## hexagonal FeSe in P63/mmc, +0.75% biaxial strain in the (0001) plane
revTPSS results
net magnetic moment: 1.26 μB/atom

## CuNi2 in I4/mmm
TPSS results
net magnetic moment: 0.32 μB/atom

## L12 MnNi3 in Pm-3m
r2SCAN results
net magnetic moment: 1.36 μB/atom
experiment: saturation moment per atom = 1.1 μB (Cu3Au(L1_2) type, ordered, extrapolated to 0 K, highest reported value)

## cesium manganese triiodide in P6_3/mmc, -1.2% biaxial strain in the (0001) plane
PBE results
net magnetic moment: 0.00 μB/atom